DFT results

Formula & Symmetry & Functional & Result \\
\hline
Ca2 Ga3 Pt4 Zn1 & P-4m2 & DFT (r2SCAN) & electrons per atom (filled shells, Pt 5d) 9.1; band centre from the Fermi level (filled shells, Pt 5d) -3.63 eV; electrons per atom (filled shells, Zn 3d) 10; band centre from the Fermi level (filled shells, Zn 3d) -7.46 eV; electrons per atom (filled shells, Ga 4s) 1.4; band centre from the Fermi level (filled shells, Ga 4s) -6.88 eV \\
Ag4 P3 Se4 & P-1 & DFT (r2SCAN) & electrons per atom (filled shells, Ag 4d) 9.8; band centre from the valence band top (filled shells, Ag 4d) -3.82 eV; electrons per atom (filled shells, P 3p) 3.3; electrons per atom (filled shells, Se 4p) 4.5; band centre from the valence band top (filled shells, Se 4p) -2.89 eV \\
Na1 O12 P3 Ti2 & R-3c & DFT (r2SCAN) & electrons per atom (filled shells, Ti 3d) 1.9; band centre from the valence band top (filled shells, Ti 3d) -4.13 eV; electrons per atom (filled shells, P 3p) 1.0; band centre from the valence band top (filled shells, P 3p) -5.35 eV; electrons per atom (filled shells, O 2p) 5.0; band centre from the valence band top (filled shells, O 2p) -3.06 eV \\
Ge12Si17P3 & P1 & DFT (r2SCAN) & electrons per atom (filled shells, Ge 4s) 1.3; band centre from the Fermi level (filled shells, Ge 4s) -10.28 eV; electrons per atom (filled shells, Ge 4p) 2.7; band centre from the Fermi level (filled shells, Ge 4p) -4.76 eV; electrons per atom (filled shells, Si 3p) 2.7; band centre from the Fermi level (filled shells, Si 3p) -4.97 eV \\
celsian (BaAl2Si2O8) & - & DFT (r2SCAN) & electrons per atom (filled shells, Ba 5p) 5.9; band centre from the valence band top (filled shells, Ba 5p) -10.17 eV; electrons per atom (filled shells, Al 3p) 0.7; band centre from the valence band top (filled shells, Al 3p) -3.32 eV; electrons per atom (filled shells, Si 3p) 0.9; band centre from the valence band top (filled shells, Si 3p) -3.77 eV \\
Al1 Ca2 Pt3 & R-3m & DFT (r2SCAN) & electrons per atom (filled shells, Pt 5d) 9.2; band centre from the Fermi level (filled shells, Pt 5d) -3.48 eV; electrons per atom (filled shells, Al 3p) 2.4; band centre from the Fermi level (filled shells, Al 3p) -3.62 eV \\
Au1 Co2 Th2 & Cmmm & DFT (r2SCAN) & electrons per atom (filled shells, Au 5d) 9.5; band centre from the Fermi level (filled shells, Au 5d) -5.05 eV \\
K2InGaBr4 & P2/m & r2SCAN+rVV10 & electrons per atom (filled shells, K 3p) 6.0; band centre from the valence band top (filled shells, K 3p) -12.94 eV; electrons per atom (filled shells, In 5s) 1.9; band centre from the valence band top (filled shells, In 5s) -2.16 eV; electrons per atom (filled shells, In 5p) 0.8; electrons per atom (filled shells, Ga 4s) 2.0 \\
Ir1 Sb1 Te1 & P2_1/c & DFT (r2SCAN) & electrons per atom (filled shells, Ir 5d) 8.1; band centre from the valence band top (filled shells, Ir 5d) -3.34 eV; electrons per atom (filled shells, Sb 5s) 1.7; band centre from the valence band top (filled shells, Sb 5s) -9.98 eV; electrons per atom (filled shells, Sb 5p) 3.2; band centre from the valence band top (filled shells, Sb 5p) -3.93 eV \\
Ag5 Ga2 Zn4 & C2/m & DFT (r2SCAN) & electrons per atom (filled shells, Ag 4d) 9.8; band centre from the Fermi level (filled shells, Ag 4d) -5.48 eV; electrons per atom (filled shells, Zn 3d) 10; band centre from the Fermi level (filled shells, Zn 3d) -7.93 eV; electrons per atom (filled shells, Ga 4s) 1.5; band centre from the Fermi level (filled shells, Ga 4s) -6.57 eV \\
Ag1 K1 Na1 P1 & P2_1/m & r2SCAN+rVV10 & electrons per atom (filled shells, K 3p) 6.0; band centre from the valence band top (filled shells, K 3p) -14.43 eV; electrons per atom (filled shells, Ag 4d) 9.8; band centre from the valence band top (filled shells, Ag 4d) -4.35 eV; electrons per atom (filled shells, P 3p) 4.5; band centre from the valence band top (filled shells, P 3p) -1.32 eV \\
Cl6 Cs1 K3 Rb2 & C2/m & r2SCAN+rVV10 & electrons per atom (filled shells, Cs 5p) 6.0; band centre from the valence band top (filled shells, Cs 5p) -5.77 eV; electrons per atom (filled shells, Rb 4p) 6.0; band centre from the valence band top (filled shells, Rb 4p) -8.29 eV; electrons per atom (filled shells, K 3p) 6.0; band centre from the valence band top (filled shells, K 3p) -10.84 eV \\